Computed values

Crystal	Case	Functional	Remark	Equilibrium charge state with E$_F$ = E$_{VBM}$ of GaN [e]	q (E$_F$ at GaN CBM) [e]
a Ga dangling bond (backed by three N) with added O near the interface of Si3N4 on the polar faces of GaN	0.6 Å into the GaN from interface 1, the Ga face, (0001), of GaN against Si3N4	TASK	one site in one model; shallow levels aren't counted; a lower structure may be missing; the passivant also bonds to other atoms; the defect moves or rebonds away from this site	1	-1
V_Ga close to the coherent Al$_{0.5}$Ga$_{0.5}$N/GaN(0001) heterointerface, Al$_{0.5}$Ga$_{0.5}$N strained to GaN	in Al$_{0.5}$Ga$_{0.5}$N, 1.0 Å from interface 2 (GaN (000-1), N face, against Al$_{0.5}$Ga$_{0.5}$N), 4 N neighbours	HSE06	one site in one model; shallow levels aren't counted; the defect moves or rebonds away from this site	3	-3
Ga dangling bond with N_3 back-bonding and an added O, near the SiO$_2$/GaN interface on the polar faces	Ga-face GaN(0001)/SiO$_2$, interface no. 1, 0.7 Å on the GaN side	TASK	one site in one model; shallow levels aren't counted; a lower structure may be missing; the passivant also bonds to other atoms	1	-1
V_O–H pair near the HfO$_2$/GaN(0001) heterointerface	GaN(0001)/a-HfO$_2$, Ga face, interface 1, distance 0.8 Å into a-HfO$_2$	HISS	one site in one model; shallow levels aren't counted; the passivant doesn't stay bonded at the defect; includes a wider rearrangement of the stack	3	1
O interstitial near the Al$_2$O$_3$/GaN(0001) interface	5.4 Å into the GaN from interface 2, the N face, (000-1), of GaN against Al2O3, bonded to 4 Ga at charge +2, bonded to 2 Ga + 1 N at charge 0	r²SCAN	one site in one model; shallow levels aren't counted; includes a wider rearrangement of the stack; the defect moves or rebonds away from this site	2	0.00